With r²SCAN, we obtain for Co2TlAs2 (space group I4/mmm) a magnetization M of 0.00 μB/atom.